| Crystal | Space group | System | Theory | Remark | Computed energy band gap [eV] | measured |
|---|---|---|---|---|---|---|
| Y₃CoFe₃O₁₀ | #12 | - | hybrid DFT (HSE06) | - | 2.60 | - |
| Y2W2O7 | C2 | - | r²SCAN+U | - | 1.21 | - |
| AgAu₅Se₃ | #15 | - | r²SCAN+rVV10 | - | 0.00 | - |
| FeSc₂Te₄ | #10 | - | r²SCAN+rVV10 | - | 0.00 | - |
| CaLa₂Te₄ | #122 | start: r²SCAN | GW (G0W0 from r²SCAN) | - | 2.29 | - |
| zincblende AlP | - | - | hybrid DFT (HSE06) | - | 2.29 | band gap = 2.49 eV |
| Pb₂SbBr | #166 | - | hybrid DFT (HSE06) | without spin-orbit coupling | 0.09 | - |
| Sr₂TiGeO₆ | #141 | - | hybrid DFT (HSE06) | - | 3.98 | - |
| YGe₃N₅ | #5 | - | DFT (r2SCAN) | - | 2.75 | - |
| KTlBiF₆ | #65 | - | hybrid DFT (HSE06) | - | 3.27 | - |
| Sr₄Nd₄N₂H₇F₇ | #216 | - | hybrid DFT (HSE06) | 4f levels left out | 2.60 | - |
| Mo | #213 | NM calculation | DFT (r2SCAN) | - | 0.00 | Mo (phase not stated): band gap = 0 eV (a metal, no gap) |
| cubic CoO | #225 | - | hybrid DFT (HSE06) | - | 3.60 | - |
| FeCN4H7S | P-1 | - | hybrid DFT (HSE06) | - | 2.78 | - |
| Ba₅C₂F₂ | #166 | - | DFT (r2SCAN) | - | 0.00 | - |
| AgZn₂InS₄ | #121 | - | DFT (r2SCAN) | - | 1.52 | Ag0.5In0.5ZnS2 (alloy): optical gap = 1.95 eV (solid solution of ZnS and AgInS2) |
| GeSb | #164 | - | r²SCAN+rVV10 | - | 0.00 | - |
| NdVAsO | #129 | - | hybrid DFT (HSE06) | 4f levels left out | 0.00 | - |
| GdBi₃O₆ | #2 | - | r²SCAN+rVV10 | - | 1.91 | - |
| Mg₂Fe₂Se₅ | #164 | - | r²SCAN+rVV10 | - | 0.56 | - |
| TiMo4Mn3 | R-3m | - | DFT (r2SCAN) | - | 0.00 | - |
| CrIr | #51 | - | DFT (r2SCAN) | - | 0.00 | - |
| Ga₂Te | #164 | - | r²SCAN+rVV10 | - | 0.00 | - |
| MgPt₃O₆ | #65 | - | DFT (r2SCAN) | - | 0.54 | - |